Simulation summary

crystal; space group; system; method; result
monoclinic Sr3YPt8; Cm, #8; neutral vacant Pt site (site 1 of 4), calculated in a cell of 36 atoms; HSE06; density of states within about 0.4 eV of the Fermi level 0.483 states/eV per atom
Sr2In2O5; -; (100)-oriented film, ~14 Å thick, indexed on the ordered crystal's axes, outermost Sr replaced by Ba; HISS; calculated band gap 3.3 eV
GeSi7C7Sn; P3m1; Ga substituting for Si (site 4 of 7), 1 in 21; r2SCAN; substitution energy -0.9 eV
tetragonal BSi2P; I-42d, #122; -; HSE06; "elastic constant C44 126.5 GPa; Poisson's ratio (Hill average) 0.176; Vickers hardness (empirical estimate) 16.06 GPa; longitudinal speed of sound in a polycrystal 10.02 km/s; transverse speed of sound in a polycrystal 6.280 km/s; elastic Debye temperature 833.4 K"